Calculated properties

Crystal & Symmetry & System & Theory & Remark & Result \\
\hline
BaMg2AgIn & I4mm & neutral O interstitial, 45-atom cell & HISS & - & density of states within about 0.4 eV of the Fermi energy 0.562 states/eV per atom \\
Au4Cu & I4/mmm & In substituting for Au (next to 8 Au and 4 Cu), 1 in 20 & vdW-DF3-opt1 & doubtful: the k-mesh, or the interpolation on it, may be too coarse & density of states within about 0.4 eV of the Fermi energy 0.282 states/eV per atom \\
trigonal Mn2ZnO6 & P-31m & neutral Cu interstitial defect, supercell of 27 atoms & DFT (r2SCAN) & doubtful & density of states within about 0.4 eV of the Fermi energy 0.322 states/eV per atom; spin polarisation in the vicinity of the Fermi level 87.50 %; total spin moment per cell 13 μ_B; maximum atom-resolved spin moment 2.493 μ_B \\
hexagonal Ti3Se4 & P6_3/m & substitutional Ga impurity at the Ti site, doped with 5.56% gallium & DFT (r2SCAN) & - & density of states within about 0.4 eV of the Fermi energy 0.638 states/eV per atom \\
orthorhombic CaTi2O4 & Cmcm & substitutional Sc impurity at the Ca site, 1/6 substitution & DFT-LDA & - & density of states within about 0.4 eV of the Fermi energy 0.459 states/eV per atom \\
tetragonal PtPdSi & P4/nmm & - & revTPSS & - & density of states within about 0.4 eV of the Fermi energy 0.218 states/eV per atom \\
Ba2CoPtO6 & Fm-3m & Zn substituting for Co, 1 in 4 & DFT (PBEsol) & not the ground state & density of states within about 0.4 eV of the Fermi energy 0.610 states/eV per atom; spin polarisation in the vicinity of the Fermi level -53.37 %; total spin moment per cell 16.97 μ_B; maximum atom-resolved spin moment 2.772 μ_B \\
hexagonal Ti3InN2 & P6_3/mmc & neutral interstitial Ti, supercell of 48 atoms & HSE12 & - & density of states within about 0.4 eV of the Fermi energy 0.357 states/eV per atom \\
monoclinic Ta4TiVO12 & Cm & - & vdW-DF2 & - & density of states within about 0.4 eV of the Fermi energy 0.376 states/eV per atom; spin polarisation in the vicinity of the Fermi level 13.14 %; maximum atom-resolved spin moment 2.304 μ_B \\
orthorhombic Mn4BrClI10 & Imm2 & - & rev-vdW-DF2 & - & density of states within about 0.4 eV of the Fermi energy 0.628 states/eV per atom; spin polarisation in the vicinity of the Fermi level 71.74 %; maximum atom-resolved spin moment 3.717 μ_B \\
hexagonal Ca5Pb3 & P6_3/mcm & - & DFT (PBEsol) & - & density of states within about 0.4 eV of the Fermi energy 0.684 states/eV per atom \\
Ti4C2SSe & P-6m2 & As substituting for S, 1 in 4 & HSE03 & - & density of states within about 0.4 eV of the Fermi energy 0.233 states/eV per atom \\
V15Al & Pm-3m & neutral B interstitial, 32-atom cell & TM & - & density of states within about 0.4 eV of the Fermi energy 1.259 states/eV per atom \\
NiP2 & Pnnm & Pt substituting for Ni, 1 in 8 & AM05 & - & density of states within about 0.4 eV of the Fermi energy 0.248 states/eV per atom \\
monoclinic Co3Pd2Ni5 & Cm & - & DFT (PBEsol) & - & density of states within about 0.4 eV of the Fermi energy 1.266 states/eV per atom; spin polarisation in the vicinity of the Fermi level -66.74 %; maximum atom-resolved spin moment 1.869 μ_B \\
trigonal Hf3Ti2S2Se8 & P3m1 & neutral Ti vacancy defect (next to 6 Se), supercell of 45 atoms & rVV10 & - & density of states within about 0.4 eV of the Fermi energy 0.216 states/eV per atom \\